* orthorhombic F₈MgSrZn₂ [Cmmm, #65]: PET-MAD-S 1.6+D3(BJ) (machine-learned potential) volume 13 Å³/atom
* monoclinic HfO₄Sn [C2/c, #15]: DFT (PBEsol) volume 11 Å³/atom